DFT results

Q: What does HSE06 hybrid DFT give for Cu2Ga2S3Te (C2)?
A: The calculated largest gap near E_F is 1.788 eV and the calculated E_LUMO − E_HOMO is 1.788 eV.

Task: estimate the HSE06+D3(BJ) result for a neutral S vacancy (site 3 of 3) in MoVS3Te (P-6m2) (36-atom cell) (remark: doubtful: the run may have ended in a false, metastable or unconverged electronic or spin state).
Answer: D(E) averaged from about 0.4 eV below to about 0.4 eV above E_F 0.139 states/eV per atom, degree of spin polarisation around E_F 5.91 %, net spin magnetic moment per cell 4.263 μ_B and maximum site-projected spin moment 1.213 μ_B